Calculated properties

In2Ga3P5 [Imm2, No. 44], (100) slab, 8.0 Å thick film; WC; calculated Eg: 1.41 eV; vs experiment: Ga0.6In0.4P (alloy, F-43m): optical gap 1.85 eV (approximate, 3.5-4 nm film made by ion implantation on GaP(111), optical absorption)
BaZnAsF [P4/nmm, No. 129]; PET-MAD-S 1.6 (machine-learned potential); formation energy from the elements: -2.15 eV per atom
Al2O3 [R-3]; PBE0; calculated widest gap in the density of states around EF: 8.514 eV; calculated gap between the highest occupied and lowest unoccupied levels: 8.514 eV; vs experiment: Al2O3 (phase not stated): band gap 8.7 eV
TiGeSi [Fdd2], (100) surface, 4.9 Å film; r2SCAN; DOS within ~0.2 eV of EF: 0.455 states/eV per atom
TaW [Cmmm, No. 65], (100) slab, 8.1 Å thick film; SevenNet-0 (machine-learned potential); E_surf: 3.34 J/m^2
thortveitite-type Mg2As2O7, (110) slab, 15.3 Å thick film; PBE+D3(BJ); calculated minimum direct energy gap: 3.154 eV
LiFeO2 [I4_1/amd, No. 141], (001) slab, 4.1 Å thick film; PBEsol; DOS within ~0.2 eV of EF: 0.302 states/eV per atom; spin polarization P close to the Fermi level: -28.27 %; maximum atom-resolved spin moment: 3.321 μ_B
SnPtTeSSe2, sheet; PBEsol (remark: doubtful); ionization energy: 5.36 eV